Computed values

amorphous InGaZnO₄ generated with a cooling rate of 270 K/ps, Zn atom (bonded to 4 O; 1.67 Å from the defect) at an O vacancy (charge 0; the missing O was bonded to 1 In, 1 Ga and 2 Zn; nearest metals Zn at 1.7 Å, Zn at 1.7 Å, Ga at 1.7 Å, In at 2.4 Å and In at 3.4 Å) | r²SCAN (remark: not checked against measurements; a learned potential made the glass; includes a lasting rearrangement of the glass; with the core hole its sign may differ) | initial-state Zn 1s binding energy relative to the average for zinc in the defect-free film: 0.35 eV | initial-state chemical shift of the Zn 1s XPS binding energy from the same atom's defect-free value: 0.13 eV